DFT results

According to collision theory for hard spheres 5 Å across, the gas-phase insertion pathway from IrCl3 + SiF2 to Ir(SiClF2)Cl2 (remark: not checked against measurements; no saddle was found, and the real rate may be far lower; may be far slower at low pressure) has a log10 rate constant (upper bound, cm3 molecule-1 s-1, 100 °C, high-P limit) of -9.5, a log10 rate constant (upper bound, cm3 molecule-1 s-1, 200 °C, high-P limit) of -9.5, a log10 rate constant (upper bound, cm3 molecule-1 s-1, 300 °C, high-P limit) of -9.4 and a log10 rate constant (upper bound, cm3 molecule-1 s-1, 400 °C, high-P limit) of -9.4.
According to PBEsol on r2SCAN+rVV10 geometries, a slab model of the tetragonal HfO2 (001) surface (P42/nmc, free-standing, 6 cation layers) (indexing cell 3.6 Å × 3.6 Å × 5.2 Å, H2O uptake of 4 per 25 Å² per side) (remark: the same calculation in r2SCAN+rVV10 missed its lab check; it may have no barrier to the lower form; only metastable) has a surface energy per unit area (mean of both faces, relative to the crystal and free H2O at 0 K) of -0.99 J m⁻².
At the HSE06 on r2SCAN geometries level, an O atom (bonded to 1 Ga and 2 Zn; 3.52 Å from the defect) at an O vacancy with one H 3.0 Å away (charge -1; as H on metal; the missing O was bonded to 2 Ga and 2 Zn; the metals nearest to the vacant site are Ga at 1.1 Å, Ga at 1.7 Å, Zn at 2.5 Å, Ga at 3.2 Å and Zn at 3.4 Å) in amorphous Ga-Zn oxide (Ga:Zn = 2:1) (remark: such values missed their lab check; a learned potential made the glass; metals trap two of the electrons; includes a lasting rearrangement of the glass; the sign means little, as η is near 1) shows a C_Q(¹⁷O) of -3.11 MHz.
At the ωB97M-V/SMD//B3LYP-D4 level, the initial TS of Si–Ge bond oxidation in Si(GeH3)(OH)F–GeH3 (SiGe cluster model) by H2O2 in aqueous solution (3 further explicit waters, etchant at 1 mol/L, multistep oxidation; at this point: Si-O forms and H transfer) shows a Wiberg index of the scissile Si–Ge bond to the leaving group of 0.90, a q_IAO(central Si) of 1.17 e, a leaving-germanium IAO charge of 0.16 e and a forming-bond Si–O Wiberg index of 0.36.